Calculated properties

According to HSE06, arsenic on the tin site in rutile SnO2 in No. 136 (charge +1) has an As–O distance to the 4 nearest O neighbors of 1.87 angstrom, a k_stretch(As–O) for the 4 nearest O atoms of 4.9 eV/Å², a 5th to 6th shortest As–O interatomic distance of 1.89 angstrom and a radial spring constant between arsenic and the 5th to 6th closest oxygen atoms of 3.3 eV/Å². At the HSE06 level, arsenic on the zinc site in wurtzite ZnO (charge +3) shows an As–O distance to the 4 nearest O neighbors of 1.72 angstrom and a k_stretch(As–O) for the 4 nearest O atoms of 24.0 eV/Å². According to HSE06, As on Ga's site in ZnInGaO4 in R3m (ordered model, charge +2) (remark: its small supercell probably lowers the symmetry) has an As–O distance to the 3 nearest O neighbors of 1.76 angstrom, a k_stretch(As–O) for the 3 nearest O atoms of 16.5 eV/Å², an interatomic distance r(As–O) to the 4th closest O atom of 1.82 angstrom, a spring constant along the line from arsenic to the 4th closest oxygen atom of 8.9 eV/Å², an interatomic distance r(As–O) to the 5th closest O atom of 1.84 angstrom and a spring constant along the line from arsenic to the 5th closest oxygen atom of 8.2 eV/Å². According to HSE06, arsenic on the oxygen site in monoclinic Ga2O3 (threefold (two tetrahedral Ga neighbors) O site, charge +1) has a nearest-neighbor As–O distance of 1.91 angstrom, a bond-stretching force constant k between As and its nearest O neighbor of 10.6 eV/Å², an As–Ga distance to the 2 nearest Ga neighbors of 2.27 angstrom, a k_stretch(As–Ga) for the 2 nearest Ga atoms of 13.6 eV/Å², a distance between As and its 3rd closest Ga neighbor of 2.30 angstrom and a k_stretch(As–Ga) for the 3rd nearest Ga of 12.6 eV/Å². According to r2SCAN, arsenic on the hafnium site in monoclinic HfO2 (charge -1) has an interatomic distance r(As–O) to the 5th closest O atom of 2.57 angstrom, a spring constant along the line from arsenic to the 5th closest oxygen atom of -1.1 eV/Å², an interatomic distance r(As–O) to the 6th closest O atom of 2.57 angstrom, a spring constant along the line from arsenic to the 6th closest oxygen atom of -0.9 eV/Å², an interatomic distance r(As–O) to the 7th closest O atom of 2.67 angstrom and a spring constant along the line from arsenic to the 7th closest oxygen atom of -0.8 eV/Å². At the HSE06 level, As on In's site in bixbyite In2O3 in Ia-3 (S6-symmetric In site, charge +2) shows an As–O distance to the 6 nearest O neighbors of 1.88 angstrom and a k_stretch(As–O) for the 6 nearest O atoms of 4.6 eV/Å².